Computed values

Q: What does LDA give for In3AlP2Sb2 (Amm2) (-1% uniaxial strain along [100])?
A: The calculated VBM–CBM gap is 0.00 eV.

Q: What does HSE06+D3(BJ) give for C8H10N2O6 (#1) (uniaxial [100] strain of +2.4%)?
A: The calculated VBM–CBM gap is 4.38 eV.

Q: What does HSE06+D3(BJ) give for AuPO2 (#6)?
A: The calculated VBM–CBM gap is 0.90 eV.

Task: estimate the BEEF-vdW result for CrHf3Ta2N6 (#12).
Answer: calculated VBM–CBM gap 0.00 eV

Task: estimate the PBE0 result for CsGeS3 (#2).
Answer: calculated VBM–CBM gap 3.33 eV

Task: estimate the M11-L result for NbW2S5Te (Cm) (-1.5% biaxial strain in the (010) plane).
Answer: calculated VBM–CBM gap 0.00 eV

Q: What does HSE12s give for Co2Ni2Mo3Ta (#42) (same cell size and shape as TaMo3Rh2Co2)?
A: The calculated VBM–CBM gap is 0.00 eV.

Q: What does HSE06 give for In6N2P3Sb (#6) ((010) biaxial strain, ε = -0.5%)?
A: The calculated VBM–CBM gap is 0.00 eV.

Task: estimate the optB88-vdW+SOC result for RuK2F6 (#164).
Answer: calculated VBM–CBM gap 0.00 eV

Task: estimate the HSE06 result for Al15AgNi2Mo3 (#8) (remark: doubtful: the cell isn't fully relaxed).
Answer: calculated VBM–CBM gap 0.00 eV

Task: estimate the PBE0 result for CuIn3Sb2Se2 (P-4m2) (on the lattice of CuIn3Sb2Te2) (remark: doubtful: the run may have ended in a false, metastable or unconverged electronic or spin state).
Answer: calculated VBM–CBM gap 0.00 eV

Q: What does PBEsol give for Ti4NbC3N2 (R-3m)?
A: The calculated VBM–CBM gap is 0.00 eV.